At the r2SCAN on r2SCAN+rVV10 geometries level, an O atom (bonded to N, and to Ga of the surface) of intact adsorbed N2O on clean (10-10)-oriented GaN surface (areal coverage of 1.01 per square nanometer) shows a ground-state q_Bader(O) of -0.74 e, a Q_Bader of O (final state, incl. core-hole charge) of -0.44 e and a Bader electrons gained by the adsorbate upon core-hole creation (overestimates the charge transfer) of 0.42. According to HSE06 hybrid DFT, a pair made of W on the Hf site and a vacancy on the Hf sublattice in HfZrO4 (HZO) (Pc) (polar orthorhombic phase, Hf and Zr in alternate (001) planes, charge -3, spin 1/2, about C1 symmetry, nucleus: Zr with 7 O at 2.03 to 2.26 Å, 3.42 Å from the atom with the most spin) (remark: hardly checked against measurements for such a metal; the isotropic part is numerically unsure by about 3 MHz; the isotropic part lacks core polarization) has a ⁹¹Zr principal hyperfine coupling constant of smallest magnitude of -6.17 MHz, an intermediate-magnitude principal value of the ⁹¹Zr hyperfine tensor of -6.82 MHz and a largest-magnitude principal value of the ⁹¹Zr hyperfine tensor of -8.52 MHz. According to HSE06 on r2SCAN geometries, germanium (space group Fd-3m) substitutionally doped with vanadium to 6.8×10²⁰ atoms/cm³ (1.56 atomic percent) (periodic neutral impurities, r2SCAN lattice of the undoped host, spin-orbit coupling neglected, conduction band minimum taken at the L point) (remark: not checked against measurements) has a spin-down (minority) shift on doping of the lowest branch of the split conduction band edge of -0.005 eV, a minority-spin CB edge spectral weight in the lowest split component of 8 %, a doping-induced shift of the second-lowest level of the split conduction band edge (minority spin) of 0.060 eV, a spectral weight of the 2nd-lowest sublevel of the split CB edge for minority spin of 71 %, a shift on doping of the third-lowest level of the split conduction band edge (minority spin) of 0.340 eV and a spectral weight of the third-lowest component of the split conduction band edge, spin minority of 10 %. According to DD-r2SCAN, Sc on Si's site next to a vacancy of Si in 4H-SiC (P63mc) (on the quasi-cubic site of Si and the quasi-cubic site of Si, net spin 1 μB at charge 0 and 2 μB at charge -1) (remark: the same atoms are lower as another defect; the spin is unsure; may be a broken-symmetry spin state; such values missed their lab check) has a vertical emission energy for radiative capture of an electron by the defect in charge state 0 of 1.76 eV, an E_opt (vertical), electron photoionization to the conduction band from charge -1 of 2.69 eV, a vertical emission energy for radiative hole capture at charge state -1 of 0.81 eV and an E_opt (vertical), hole photoionization to the valence band from charge 0 of 1.74 eV. According to PBEsol on HSE06 geometries, a pair made of Zr on the Y site and Zr on the Y site in cubic yttrium oxide (Ia-3) (-1 charge state, spin-1/2, at Y sites with 6 and 6 O neighbors at average distances of 2.28 and 2.28 Å respectively, near-C1 symmetry) has a total net spin on oxygen atoms of 0.36 electrons, a total net spin on yttrium atoms of 0.23 electrons and a total net spin on zirconium atoms of 0.41 electrons. At the r2SCAN+rVV10 level, bare m-ZrO2(-111) with adsorbed C2H2 (molecular adsorption, coverage 0.75 nm⁻²) shows an adsorption-induced deformation energy of the surface of 1.59 eV, a molecular deformation energy on adsorption of 2.76 eV, an interaction energy of the strained adsorbate and surface in the distortion/interaction analysis of -5.45 eV, an adsorption energy contribution from nonlocal vdW correlation of -0.22 eV, a zero-point energy change upon adsorption (ΔZPE) of 0.13 eV and a highest normal-mode wavenumber of the adsorbate in the harmonic approximation of 3085 cm⁻¹. According to RPBE ΔSCF on r2SCAN+rVV10 geometries, a C atom (bonded to H, 2 C and Ru, and to Ru of the surface) of intact adsorbed RuCp2 on clean Ru(0001) (areal coverage of 0.99 per square nanometer) (remark: its lab check passed, but had no case like this; partly dissociated, with a bond stretched by over 18%) has a C 1s BE (vs. E_F, one-point calibration to experiment) of 284.31 eV. At the HSE06-D3(BJ)//r2SCAN+rVV10 level, the reaction O-H* + Ge2H6 → O-GeH3* + GeH4 (first ligand exchange; GeH3 = germyl) on hydroxylated monoclinic HfO2(-111), with 2.3 terminal OH and 2.3 bridging OH per nm² (1.31 nm² cell) shows a theoretical band gap of the thin slab before the reaction step (surface states included) of 5.93 eV, a highest occupied level of the slab relative to the vacuum level before the reaction of -7.75 eV, a slab ε_LUMO referenced to the vacuum level (before reaction) of -1.82 eV, a theoretical thin-slab band gap with surface states for the product surface after any gaseous product has desorbed of 5.79 eV, a highest occupied orbital energy E_HOMO of the reacted slab (vacuum level at zero, any gaseous product desorbed) of -7.49 eV and a slab LUMO energy relative to vacuum after the reaction step (any gaseous product removed) of -1.70 eV.